{"compound": "tetragonal Sr2Cr3As2O2", "space_group": "I4/mmm, #139", "system": "spins alternating (100) planes", "method": "DFT-PBEsol", "average DOS within approximately ±0.4 eV of the Fermi level [states/eV per atom]": 0.517, "total energy with respect to the ferromagnetically initialized calculation [meV per Cr atom]": -129.0}